{"compound": "Y-Co-Cu-Al compound Y₂CoCuAl₄", "space_group": "Amm2", "method": "r²SCAN", "unscreened Drude ħω_p [eV]": 3.57, "smallest eigenvalue of the unscreened plasma frequency tensor [eV]": 2.49, "lowest plasmon frequency [eV]": 14.74, "fraction of incident sunlight absorbed by an opaque specimen [%]": 44, "daylight transmission at 10 nm thickness [%]": 23, "hyperbolic window width [eV]": 0.00}
{"compound": "La4Zn3Al", "space_group": "R-3m", "method": "r²SCAN", "unscreened Drude ħω_p [eV]": 3.55, "smallest eigenvalue of the unscreened plasma frequency tensor [eV]": 3.41, "lowest plasmon frequency [eV]": 11.86, "−Re(ε)/Im(ε) at a wavelength of 633 nm": 0.17, "fraction of incident sunlight absorbed by an opaque specimen [%]": 38, "daylight transmission at 10 nm thickness [%]": 19}
{"compound": "Y-Pt-Al compound YPt₃Al₉", "space_group": "R32", "method": "r²SCAN", "unscreened Drude ħω_p [eV]": 3.35, "smallest eigenvalue of the unscreened plasma frequency tensor [eV]": 2.83, "lowest plasmon frequency [eV]": 16.74, "fraction of incident sunlight absorbed by an opaque specimen [%]": 52, "daylight transmission at 10 nm thickness [%]": 23, "hyperbolic window width [eV]": 0.00}
{"compound": "chromium iron boride (CrFeB₂)", "space_group": "Pmc2₁", "method": "r²SCAN", "unscreened Drude ħω_p [eV]": 2.94, "smallest eigenvalue of the unscreened plasma frequency tensor [eV]": 2.60, "fraction of incident sunlight absorbed by an opaque specimen [%]": 43, "daylight transmission at 10 nm thickness [%]": 20, "hyperbolic window width [eV]": 0.00, "average interband ε₂ between 800 and 2500 nm": 38}
{"compound": "Ta-Mo-Pt compound Ta₂MoPt", "space_group": "P4/mmm", "method": "r²SCAN", "unscreened Drude ħω_p [eV]": 5.25, "lowest plasmon frequency [eV]": 15.01, "fraction of incident sunlight absorbed by an opaque specimen [%]": 39, "daylight transmission at 10 nm thickness [%]": 11, "hyperbolic window width [eV]": 0.00, "average interband ε₂ between 800 and 2500 nm": 25}
{"compound": "hafnium zirconium oxide (Hf₂Zr₂O)", "space_group": "P4/mmm", "method": "r²SCAN", "unscreened Drude ħω_p [eV]": 4.57, "smallest eigenvalue of the unscreened plasma frequency tensor [eV]": 4.50, "lowest plasmon frequency [eV]": 15.11, "fraction of incident sunlight absorbed by an opaque specimen [%]": 41, "daylight transmission at 10 nm thickness [%]": 17, "hyperbolic window width [eV]": 0.00}
{"compound": "YCoAl4", "space_group": "Pmma", "method": "r²SCAN", "unscreened Drude ħω_p [eV]": 2.21, "smallest eigenvalue of the unscreened plasma frequency tensor [eV]": 2.16, "lowest plasmon frequency [eV]": 15.74, "−Re(ε)/Im(ε) at a wavelength of 633 nm": 0.02, "fraction of incident sunlight absorbed by an opaque specimen [%]": 43, "daylight transmission at 10 nm thickness [%]": 21}
{"compound": "La-Mg-Ir compound LaMg₄Ir", "space_group": "Pmma", "method": "r²SCAN", "unscreened Drude ħω_p [eV]": 3.42, "smallest eigenvalue of the unscreened plasma frequency tensor [eV]": 2.71, "lowest plasmon frequency [eV]": 11.16, "−Re(ε)/Im(ε) at a wavelength of 633 nm": 0.66, "fraction of incident sunlight absorbed by an opaque specimen [%]": 37, "daylight transmission at 10 nm thickness [%]": 35}
{"compound": "Nb-Au compound NbAu₂", "space_group": "P6/mmm", "method": "r²SCAN", "unscreened Drude ħω_p [eV]": 4.66, "smallest eigenvalue of the unscreened plasma frequency tensor [eV]": 3.02, "lowest plasmon frequency [eV]": 11.64, "−Re(ε)/Im(ε) at a wavelength of 633 nm": 0.20, "fraction of incident sunlight absorbed by an opaque specimen [%]": 39, "daylight transmission at 10 nm thickness [%]": 14}
{"compound": "Ca2Sn2Bi", "space_group": "P4/mbm", "method": "r2SCAN+rVV10", "unscreened Drude ħω_p [eV]": 3.66, "smallest eigenvalue of the unscreened plasma frequency tensor [eV]": 3.43, "lowest plasmon frequency [eV]": 12.99, "−Re(ε)/Im(ε) at a wavelength of 633 nm": 0.48, "fraction of incident sunlight absorbed by an opaque specimen [%]": 43, "daylight transmission at 10 nm thickness [%]": 26}
{"compound": "La3Pt2Sn7", "space_group": "Cmmm", "method": "r²SCAN", "unscreened Drude ħω_p [eV]": 3.35, "smallest eigenvalue of the unscreened plasma frequency tensor [eV]": 2.22, "lowest plasmon frequency [eV]": 12.89, "−Re(ε)/Im(ε) at a wavelength of 633 nm": 0.12, "fraction of incident sunlight absorbed by an opaque specimen [%]": 40, "daylight transmission at 10 nm thickness [%]": 21}
{"compound": "Ca-Au-Al compound CaAuAl₄", "space_group": "Cmcm", "method": "r²SCAN", "unscreened Drude ħω_p [eV]": 4.77, "smallest eigenvalue of the unscreened plasma frequency tensor [eV]": 3.19, "lowest plasmon frequency [eV]": 14.28, "−Re(ε)/Im(ε) at a wavelength of 633 nm": 0.05, "fraction of incident sunlight absorbed by an opaque specimen [%]": 35, "daylight transmission at 10 nm thickness [%]": 16}
{"compound": "Ca-In-Sn compound Ca₂InSn", "space_group": "P4/mmm", "method": "r²SCAN", "unscreened Drude ħω_p [eV]": 4.61, "smallest eigenvalue of the unscreened plasma frequency tensor [eV]": 3.60, "lowest plasmon frequency [eV]": 11.74, "−Re(ε)/Im(ε) at a wavelength of 633 nm": 0.78, "fraction of incident sunlight absorbed by an opaque specimen [%]": 38, "daylight transmission at 10 nm thickness [%]": 39}
{"compound": "manganese cobalt silicide (Mn₃Co₃Si₂)", "space_group": "R3m", "method": "r²SCAN", "unscreened Drude ħω_p [eV]": 2.83, "smallest eigenvalue of the unscreened plasma frequency tensor [eV]": 2.09, "lowest plasmon frequency [eV]": 21.00, "fraction of incident sunlight absorbed by an opaque specimen [%]": 50, "daylight transmission at 10 nm thickness [%]": 20, "hyperbolic window width [eV]": 0.00}
{"compound": "Ta-Cu-Ga-Al compound TaCuGaAl", "space_group": "Pmmm", "method": "r²SCAN", "unscreened Drude ħω_p [eV]": 5.18, "smallest eigenvalue of the unscreened plasma frequency tensor [eV]": 5.02, "lowest plasmon frequency [eV]": 17.67, "fraction of incident sunlight absorbed by an opaque specimen [%]": 49, "daylight transmission at 10 nm thickness [%]": 26, "hyperbolic window width [eV]": 0.00}
{"compound": "copper aluminum silicide (Cu₅AlSi₂)", "space_group": "Pbam", "method": "r²SCAN", "unscreened Drude ħω_p [eV]": 6.71, "smallest eigenvalue of the unscreened plasma frequency tensor [eV]": 6.58, "lowest plasmon frequency [eV]": 17.92, "−Re(ε)/Im(ε) at a wavelength of 633 nm": 1.1, "fraction of incident sunlight absorbed by an opaque specimen [%]": 27, "daylight transmission at 10 nm thickness [%]": 29}
{"compound": "lanthanum nickel arsenide (LaNi₃As₂)", "space_group": "C2/m", "method": "r²SCAN", "unscreened Drude ħω_p [eV]": 2.86, "smallest eigenvalue of the unscreened plasma frequency tensor [eV]": 2.40, "lowest plasmon frequency [eV]": 15.71, "fraction of incident sunlight absorbed by an opaque specimen [%]": 47, "daylight transmission at 10 nm thickness [%]": 30, "hyperbolic window width [eV]": 0.00}
{"compound": "neodymium iridium boride (NdIr₄B₄)", "space_group": "P4₂/n", "method": "r²SCAN", "unscreened Drude ħω_p [eV]": 2.45, "smallest eigenvalue of the unscreened plasma frequency tensor [eV]": 1.68, "lowest plasmon frequency [eV]": 19.80, "fraction of incident sunlight absorbed by an opaque specimen [%]": 50, "daylight transmission at 10 nm thickness [%]": 23, "hyperbolic window width [eV]": 0.00}
{"compound": "Y-Pd-Au compound YPd₅Au₂", "space_group": "I4/mmm", "method": "r²SCAN", "unscreened Drude ħω_p [eV]": 3.97, "−Re(ε)/Im(ε) at a wavelength of 633 nm": 0.20, "fraction of incident sunlight absorbed by an opaque specimen [%]": 40, "daylight transmission at 10 nm thickness [%]": 24, "hyperbolic window width [eV]": 0.00, "average interband ε₂ between 800 and 2500 nm": 42}
{"compound": "Y2Ag5Al5", "space_group": "Pmmm", "method": "r²SCAN", "unscreened Drude ħω_p [eV]": 4.72, "smallest eigenvalue of the unscreened plasma frequency tensor [eV]": 4.42, "lowest plasmon frequency [eV]": 12.19, "fraction of incident sunlight absorbed by an opaque specimen [%]": 43, "daylight transmission at 10 nm thickness [%]": 20, "hyperbolic window width [eV]": 0.00}
{"compound": "Sc-Mg-Ag compound Sc₄MgAg", "space_group": "P4/mmm", "method": "r²SCAN", "unscreened Drude ħω_p [eV]": 3.17, "smallest eigenvalue of the unscreened plasma frequency tensor [eV]": 2.57, "lowest plasmon frequency [eV]": 12.04, "−Re(ε)/Im(ε) at a wavelength of 633 nm": 0.19, "fraction of incident sunlight absorbed by an opaque specimen [%]": 42, "daylight transmission at 10 nm thickness [%]": 29}
{"compound": "Au-In compound Au₃In", "space_group": "P6₃/mmc", "method": "r²SCAN", "unscreened Drude ħω_p [eV]": 8.60, "smallest eigenvalue of the unscreened plasma frequency tensor [eV]": 8.31, "−Re(ε)/Im(ε) at a wavelength of 633 nm": 0.68, "fraction of incident sunlight absorbed by an opaque specimen [%]": 22, "daylight transmission at 10 nm thickness [%]": 31, "hyperbolic window width [eV]": 0.00}
{"compound": "NiRh4Zn2Sn", "space_group": "P4/mmm", "method": "r²SCAN", "unscreened Drude ħω_p [eV]": 3.97, "smallest eigenvalue of the unscreened plasma frequency tensor [eV]": 3.82, "lowest plasmon frequency [eV]": 18.45, "−Re(ε)/Im(ε) at a wavelength of 633 nm": 0.06, "fraction of incident sunlight absorbed by an opaque specimen [%]": 41, "daylight transmission at 10 nm thickness [%]": 19}
{"compound": "scandium zirconium sulfide (Sc₃Zr₂S₈)", "space_group": "C2/m", "method": "r²SCAN", "unscreened Drude ħω_p [eV]": 1.66, "smallest eigenvalue of the unscreened plasma frequency tensor [eV]": 0.96, "lowest plasmon frequency [eV]": 19.30, "fraction of incident sunlight absorbed by an opaque specimen [%]": 73, "daylight transmission at 10 nm thickness [%]": 58, "hyperbolic window width [eV]": 0.19}
{"compound": "silver selenide (AgSe₃)", "space_group": "I4/mmm", "method": "r²SCAN", "unscreened Drude ħω_p [eV]": 7.88, "smallest eigenvalue of the unscreened plasma frequency tensor [eV]": 7.70, "lowest plasmon frequency [eV]": 3.68, "energy width of the transparent range above the plasmon [eV]": 0.00, "−Re(ε)/Im(ε) at a wavelength of 633 nm": 5.4, "fraction of incident sunlight absorbed by an opaque specimen [%]": 9}
{"compound": "Mg-Pd-Sn compound Mg₆Pd₂Sn", "space_group": "Immm", "method": "r²SCAN", "unscreened Drude ħω_p [eV]": 4.25, "smallest eigenvalue of the unscreened plasma frequency tensor [eV]": 3.92, "lowest plasmon frequency [eV]": 10.05, "−Re(ε)/Im(ε) at a wavelength of 633 nm": 0.98, "fraction of incident sunlight absorbed by an opaque specimen [%]": 25, "daylight transmission at 10 nm thickness [%]": 25}
{"compound": "Ba-Pd-Bi compound Ba₃Pd₂Bi₄", "space_group": "C2/m", "method": "r2SCAN+rVV10", "unscreened Drude ħω_p [eV]": 2.69, "smallest eigenvalue of the unscreened plasma frequency tensor [eV]": 1.72, "lowest plasmon frequency [eV]": 9.81, "fraction of incident sunlight absorbed by an opaque specimen [%]": 52, "daylight transmission at 10 nm thickness [%]": 34, "hyperbolic window width [eV]": 0.00}
{"compound": "lanthanum magnesium iridium arsenide (La₂MgIr₄As₃)", "space_group": "P4̄m2", "method": "r²SCAN", "unscreened Drude ħω_p [eV]": 3.06, "lowest plasmon frequency [eV]": 16.03, "fraction of incident sunlight absorbed by an opaque specimen [%]": 51, "daylight transmission at 10 nm thickness [%]": 26, "hyperbolic window width [eV]": 0.00, "average interband ε₂ between 800 and 2500 nm": 25}
{"compound": "MgRhGe", "space_group": "P4/nmm", "method": "r²SCAN", "unscreened Drude ħω_p [eV]": 4.66, "smallest eigenvalue of the unscreened plasma frequency tensor [eV]": 4.60, "lowest plasmon frequency [eV]": 16.69, "fraction of incident sunlight absorbed by an opaque specimen [%]": 47, "daylight transmission at 10 nm thickness [%]": 28, "hyperbolic window width [eV]": 0.00}
{"compound": "Ta-Fe-Ru compound Ta₄FeRu₃", "space_group": "I4/mmm", "method": "r²SCAN", "unscreened Drude ħω_p [eV]": 4.27, "smallest eigenvalue of the unscreened plasma frequency tensor [eV]": 3.65, "lowest plasmon frequency [eV]": 16.45, "fraction of incident sunlight absorbed by an opaque specimen [%]": 42, "daylight transmission at 10 nm thickness [%]": 18, "hyperbolic window width [eV]": 0.00}
{"compound": "Ba-In-Ga compound BaIn₃Ga", "space_group": "I4mm", "method": "r²SCAN", "unscreened Drude ħω_p [eV]": 3.96, "smallest eigenvalue of the unscreened plasma frequency tensor [eV]": 2.70, "lowest plasmon frequency [eV]": 10.92, "−Re(ε)/Im(ε) at a wavelength of 633 nm": 0.02, "fraction of incident sunlight absorbed by an opaque specimen [%]": 37, "daylight transmission at 10 nm thickness [%]": 15}
{"compound": "Ti₃AuCN", "space_group": "P3̄m1", "method": "r²SCAN", "unscreened Drude ħω_p [eV]": 2.13, "smallest eigenvalue of the unscreened plasma frequency tensor [eV]": 1.74, "lowest plasmon frequency [eV]": 12.15, "−Re(ε)/Im(ε) at a wavelength of 633 nm": 0.10, "fraction of incident sunlight absorbed by an opaque specimen [%]": 40, "daylight transmission at 10 nm thickness [%]": 25}